First-principles data

Compound & Space group & Theory & Mass density [g/cm³] & Mean nearest-neighbour (NN) spacing [Å] & Cell parameter a [Å] & Unit-cell parameter c [Å] & Average Sb-site bond length (9 nearest neighbors) [Å] \\
\hline
Ru4SbP & P4mm & r2SCAN meta-GGA & 10.10 & 2.368 & 3.853 & 6.166 & 2.717 \\